Simulation summary

Task: estimate the DFT (r2SCAN) result for RuIrNi2Al4 (space group Pmm2, No. 25).
Answer: a 2.982 angstrom, lattice parameter b 4.112 angstrom, c 8.222 angstrom, density ρ 8.540 g cm⁻³, mean NN distance 2.504 angstrom and shortest Ir nearest-neighbour distance 2.537 angstrom

Q: What does hybrid DFT (HSE06) give for Rb4RuO4 (space group C2/m, No. 12) (in the Cs4RuO4 lattice)?
A: The maximum spin magnetic moment on a single atom is 1.391 μB.

Q: What does rVV10 give for C14H8Se2 (space group Pbca, No. 61) (pressure: 2 GPa)?
A: The electron effective mass is 1.68 m0.

Q: What does hybrid DFT (HSE06) give for a nanosheet of ordered GeS1.5Te0.5 (under an in-plane biaxial strain of +1.6%)?
A: The density of states N(E) averaged over approximately EF ± 0.2 eV is 0.157 states/eV per atom.